Calculated properties

SrPdO2 [P4/mmm], (101) surface by r²SCAN -> surface energy γ 1.21 J/m²
YRu2Si2 [I4/mmm, #139], (001)-oriented surface, alternative termination by PBE -> surface energy γ 1.58 J/m²
lanthanum dihydride [P-3m1, #164], (0001)-oriented surface by r2SCAN+rVV10 -> surface energy γ 0.26 J/m²
CsBe2BS4 [Ima2, #46], (211)-oriented surface by r2SCAN+rVV10 -> surface energy γ 0.43 J/m²
hcp Sc [P63/mmc], (10-12) surface by PBE -> surface energy γ 1.24 J/m²
YAuSb [F-43m, #216], (111)-oriented surface by r2SCAN+rVV10 -> surface energy γ 0.64 J/m²
Cs2YbI2Br2 [Cmmm, #65], (111)-oriented surface by r2SCAN+rVV10 -> surface energy γ 0.35 J/m²
Mo3O2S7 [Amm2, #38], (100)-oriented surface by r2SCAN+D4 -> surface energy γ 0.09 J/m²
LaPtPb [P-62m], (11-21) surface by r2SCAN+rVV10 -> surface energy γ 1.05 J/m²
ThRh2 [P63/mmc], (11-20) surface by r²SCAN -> surface energy γ 1.39 J/m²
RaNi2Si2 [Cmcm, #63], (001)-oriented surface, different cut, spin-unpolarized by r2SCAN+rVV10 -> surface energy γ 1.13 J/m²
YPdPb [F-43m, #216], (100)-oriented surface by r2SCAN+rVV10 -> surface energy γ 1.24 J/m²
gamma-iron disilicide, (110)-oriented surface by PBE -> surface energy γ 1.16 J/m²
CaAlSnH [P3m1, #156], (0001)-oriented surface by r2SCAN+rVV10 -> surface energy γ 0.85 J/m²
uranium trisilicide [Pm-3m, #221], (221)-oriented surface by r²SCAN -> surface energy γ 1.70 J/m²
Cs2PdPt2S4 [Fddd, #70], (001)-oriented surface by r2SCAN+rVV10 -> surface energy γ 0.17 J/m²
CeZrRe4 [P-3m1, #164], (0001)-oriented surface, alternative termination by PBE -> surface energy γ 2.00 J/m²
ThRu2Ge2 [I4/mmm, #139], (103)-oriented surface by r²SCAN -> surface energy γ 1.53 J/m²
ZrCu5 [F-43m, #216], (111)-oriented surface by r2SCAN+rVV10 -> surface energy γ 2.03 J/m²
Sc2OsZn [Fm-3m, #225], (111)-oriented surface by r2SCAN+rVV10 -> surface energy γ 1.85 J/m²
lanthanum disilicide [P6/mmm, #191], (11-20)-oriented surface by PBE -> surface energy γ 0.70 J/m²
HfNF [Pmmn, #59], (001)-oriented surface by r²SCAN -> surface energy γ 0.13 J/m²
Heusler Au2ZrIn [Fm-3m], (211) surface by r²SCAN -> surface energy γ 1.19 J/m²
CsLa2Th2Ni4 [Immm, #71], (010)-oriented surface, different cut, spin-unpolarized by r2SCAN+rVV10 -> surface energy γ 0.28 J/m²
La3Al [Pm-3m, #221], (111)-oriented surface by PBE -> surface energy γ 0.75 J/m²
L10 NiZn [P4/mmm, #123], (110)-oriented surface, NM calculation by PBE -> surface energy γ 1.60 J/m²
B4AsP3 [I-42m, #121], (102)-oriented surface by r²SCAN -> surface energy γ 1.95 J/m²
Au2ZrSn [Fm-3m], (110) surface by r²SCAN -> surface energy γ 0.72 J/m²
YGeBr2Cl3 [P21/m, #11], (10-2)-oriented surface by r2SCAN+D4 -> surface energy γ 0.12 J/m²
BaNi2Si2 [I4/mmm, #139], (001)-oriented surface, NM calculation by PBE -> surface energy γ 0.78 J/m²
BaPtGe3 [I4mm, #107], (112)-oriented surface by PBE -> surface energy γ 0.68 J/m²
Zn2SnS4 [I-4, #82], (110)-oriented surface by r2SCAN+rVV10 -> surface energy γ 0.90 J/m²